| Formula | Space group | Case | Theory | Remark | Result |
|---|---|---|---|---|---|
| In–O bond cleavage by F⁻ in the indium silicate cluster model In(OH)2(H2O)-OSi(OH)3 in aqueous solution | - | 3 further explicit waters, etchant at 1 mol/L, a path on which the metal first binds the new group | PBE0-D3(BJ)/SMD//B3LYP-D4 | this method missed its lab check; includes the metal's uptake of water; the metal may hold too few waters; forms with a further bridge, which can be much lower, were left out | Gibbs energy of the reactant complex relative to the separated reactants (25 °C) -13.4 kJ/mol; Gibbs energy of the first transition state relative to the separated reactants (In-F forms, 25 °C) -3.6 kJ/mol; Gibbs energy of the second transition state relative to the separated reactants (2 H transfers, 25 °C) -5.5 kJ/mol |
| C | Fd-3m | Al on C's site next to B on C's site, charge -1, spin 1/2, about C3v symmetry, nucleus: Al with 3 C at 1.78 Å and 1 B at 1.86 Å, part of the defect, 1.86 Å from the atom with the most spin | DD-PBE0 on HSE06 geometries | the isotropic part lacks core polarization | isotropic ²⁷Al hyperfine coupling a 173 MHz; axial ²⁷Al hyperfine coupling b (A∥ = a + 2b) 49.6 MHz |
| cubic ordered Mg0.75Cd0.25Te | P-43m | Fe on the Mg site (Fe_Mg), an ordered alloy | r²SCAN+rVV10 with HSE06 band edges | spin-orbit coupling matters here, and is left out; less sure for a partly filled d or f shell; the host's gap may be too narrow; this method missed its lab check | transition level above valence band (+1/0) 0.83 eV; transition level below conduction band (+1/0) 1.92 eV; transition level above valence band (0/-1) 2.33 eV; transition level below conduction band (0/-1) 0.43 eV |
| clean Si(001)-2×1 | - | band of the symmetric Si-Cl stretch of Cl bonded to Si (one mode per cell) at the reacting site after the step SiCl2(g) → SiCl2* (at neighbouring atoms of two dimers in one row (bare Ge and bare Ge)), 2.4 nm² cell | r²SCAN+rVV10 | not checked against measurements; the product may have lower forms | infrared intensity (per cell, field normal to the surface) 48 km/mol |